First-principles data

[r2SCAN + Landauer transport] symmetric Σ7 (321)[-111] tilt grain boundary in NiAl (CsCl structure) decorated with Co on Al sites, 1.09 solute atoms per nm² (remark: this method missed its lab check on pure metals' clean boundaries; what a magnetic solute adds depends strongly on the functional; may not be converged): specific resistance, ↑ spin channel only = 1.40 fΩ m², spin-down specific resistance = 1.65 fΩ m²